First-principles data

compound; system; method; r(Zn–Br) for the bond being formed [Å]; Mayer's bond order for the nascent zinc-bromine bond
first-order saddle point on the gas-phase ligand-exchange pathway from TiBr₄ + Zn(C₂H₅)₂ to Ti(C₂H₅)Br₃ + Zn(C₂H₅)Br; singlet reaction channel; ωB97X-D3(BJ); 2.53; 0.41